When the Ga$_{\mathrm{Hf}}$–Va$_{\mathrm{O}}$ pair in monoclinic ordered Hf$_{0.5}$Zr$_{0.5}$O$_{2}$ (#7) (ordered alloy, lowest-energy configuration for each charge state) is calculated with DD-r2SCAN (remark: not checked against measurements), the algebraically smallest eigenvalue of P$_{ij}$, the elastic dipole tensor, in the +1 charge state with E$_{F}$ at the valence-band edge (positive if the crystal expands) is -8.5 eV, the median eigenvalue of P$_{ij}$ for q = +1 and E$_{F}$ = E$_{v}$ (positive = lattice expansion) is -4.3 eV and the largest elastic dipole eigenvalue at charge +1, Fermi energy at the valence-band maximum (positive if the lattice expands) is -1.8 eV. When interstitial H in beta-Si3N4 (P63/m) (in the lowest form on its migration path) is calculated with DFT-PBEsol (remark: not checked against measurements), the algebraically smallest eigenvalue of P$_{ij}$, the elastic dipole tensor, in the +1 charge state with E$_{F}$ at the valence-band edge (positive if the crystal expands) is 1.5 eV, the median eigenvalue of P$_{ij}$ for q = +1 and E$_{F}$ = E$_{v}$ (positive = lattice expansion) is 3.6 eV and the largest elastic dipole eigenvalue at charge +1, Fermi energy at the valence-band maximum (positive if the lattice expands) is 3.6 eV. We ran DFT-r2SCAN on a Ni$_{\mathrm{Al}}$ center in L12 scandium trialuminide (remark: not checked against measurements) and found that its algebraically smallest eigenvalue of P$_{ij}$, the elastic dipole tensor (positive if the crystal expands) is -4.7 eV, its P$_{2}$, elastic dipole tensor eigenvalue with P$_{1}$ ≤ P$_{2}$ ≤ P$_{3}$ (positive for expansion) is -2.7 eV and its maximum eigenvalue of the elastic dipole tensor P$_{ij}$ (positive = expansive) is -2.7 eV. We ran DFT-r2SCAN on the Si$_{\mathrm{Zr}}$–H$_{\mathrm{i}}$ pair in m-zirconium(IV) oxide (lowest-energy configuration for each charge state) (remark: not checked against measurements) and found that its algebraically smallest eigenvalue of P$_{ij}$, the elastic dipole tensor, in the +1 charge state with E$_{F}$ at the valence-band edge (positive if the crystal expands) is -2.6 eV, its median eigenvalue of P$_{ij}$ for q = +1 and E$_{F}$ = E$_{v}$ (positive = lattice expansion) is 5.5 eV and its largest elastic dipole eigenvalue at charge +1, Fermi energy at the valence-band maximum (positive if the lattice expands) is 13.0 eV. When an Ar$_{\mathrm{i}}$ center in orthorhombic hafnium(IV) oxide (HfO$_{2}$) (#29) (in the energetically most favorable arrangement on its migration route) is calculated with DFT-PBEsol (remark: not checked against measurements), the P$_{min}$ (q = 0), lowest principal value of the elastic dipole tensor P$_{ij}$ (P > 0 for expansion) is 16.8 eV, the second-largest principal component of the elastic dipole tensor for charge state 0 (positive if the defect expands the lattice) is 23.0 eV and the largest principal value of the elastic dipole tensor in charge state 0 (positive for lattice expansion) is 32.7 eV. We ran DFT-HSE06 on a Ni$_{\mathrm{i}}$ center in zinc-blende Si$_{0.5}$Ge$_{0.5}$ (chemically ordered alloy, most stable configuration on the diffusion path) (remark: not checked against measurements) and found that its P$_{min}$ (q = 0), lowest principal value of the elastic dipole tensor P$_{ij}$ (P > 0 for expansion) is 2.2 eV, its second-largest principal component of the elastic dipole tensor for charge state 0 (positive if the defect expands the lattice) is 2.2 eV and its largest principal value of the elastic dipole tensor in charge state 0 (positive for lattice expansion) is 4.3 eV. We ran DFT-HSE06 on the N$_{\mathrm{O}}$–Va$_{\mathrm{Al}}$ pair in θ-aluminum(III) oxide (#12) (lowest-energy configuration for each charge state) (remark: the supercell may bias an open shell's anisotropy; not checked against measurements) and found that its algebraically smallest eigenvalue of P$_{ij}$, the elastic dipole tensor, in the +1 charge state with E$_{F}$ at the valence-band edge (positive if the crystal expands) is -3.3 eV, its median eigenvalue of P$_{ij}$ for q = +1 and E$_{F}$ = E$_{v}$ (positive = lattice expansion) is -1.0 eV and its largest elastic dipole eigenvalue at charge +1, Fermi energy at the valence-band maximum (positive if the lattice expands) is 13.3 eV. When a Se$_{\mathrm{C}}$ center in 4H-carborundum (lowest-energy configuration for each charge state) is calculated with DD-r2SCAN (remark: not checked against measurements), the algebraically smallest eigenvalue of P$_{ij}$, the elastic dipole tensor, in the +1 charge state with E$_{F}$ at the valence-band edge (positive if the crystal expands) is 16.9 eV, the median eigenvalue of P$_{ij}$ for q = +1 and E$_{F}$ = E$_{v}$ (positive = lattice expansion) is 21.4 eV and the largest elastic dipole eigenvalue at charge +1, Fermi energy at the valence-band maximum (positive if the lattice expands) is 22.8 eV.